Compound & Space group & System & Theory & Result & observed \\
\hline
brownmillerite Ba$_2$In$_2$O$_5$ & - & - & r²SCAN & longest In–X distance (X = first-shell neighbor) 2.318 Å & - \\
orthorhombic NOF & #19 & at 3 GPa & rVV10 & lattice constant a 4.138 Å; cell length b 3.473 Å; c lattice constant 9.532 Å; calculated density 2.376 g/cm³; relative volume change -15.53 % & NOF (solid) at ambient pressure: density = 1.719 g/cm³ \\
rhombohedral Y$_3$AlN$_4$ & #160 & - & r²SCAN & theoretical min. direct gap 2.670 eV & - \\
monoclinic Ga$_5$P$_4$Sb & #8 & - & PBEsol0 & theoretical energy gap 2.19 eV & - \\